DFT results

1. reaction Ru(C6H6)(tmm)* → Ru(CH2C(CH)CH2)(C6H6)* + H* on Ru(0001) precovered with 3.1 tmm per nm², 1.59 nm² cell, tmm: trimethylenemethane: rev-vdW-DF2 C-H distance in the transition state (breaking bond) 1.68 Å, magnitude of the transition state's imaginary frequency (rigid slab) 843 cm-1, net Bader charge on the adsorbate in the transition state -0.21 e, zero-point correction to the forward barrier -0.20 eV
2. the reaction cyclo[C(O)CCH2CHCCCH2CH2]* → cyclo[C(O)CCHCHCCCH2CH2]* + H* on Ir(100): rev-vdW-DF2 C-H distance in the transition state (breaking bond) 1.66 Å, magnitude of the transition state's imaginary frequency (rigid slab) 833 cm-1, net Bader charge on the adsorbate in the transition state -0.90 e, zero-point correction to the forward barrier -0.17 eV